Calculated properties

According to r2SCAN, TaNbRu2Cu4 (Pmm2) (+2% uniaxial strain along [001], other dimensions held) has a mean nearest-neighbour distance of 2.607 Å, a minimum first-shell distance around Ta of 2.541 Å and a distance from tantalum to the furthest atom in its first coordination sphere of 2.765 Å.